With r2SCAN, we obtain for an In atom (bonded to 5 O; 3.41 Å from the defect) at an O vacancy holding one H (charge +1; as H on metal; the missing O was bonded to 2 Ga and 1 Zn; nearest metals Zn at 2.0 Å, Ga at 2.5 Å, Ga at 3.3 Å, In at 3.6 Å and In at 3.7 Å) in low-density amorphous structure of InGaZnO$_4$ at 4.75 grams per cubic centimetre (remark: not checked against measurements; a learned potential made the glass; includes a lasting rearrangement of the glass; without the cell's charged background, about 0.2 eV higher per unit of positive charge; with the core hole its sign may differ) an initial-state In 1s binding-energy shift (relative to its element's mean in the defect-free film) of -0.29 eV and an initial-state In 1s binding-energy shift (relative to the same atom without the defect) of -0.20 eV.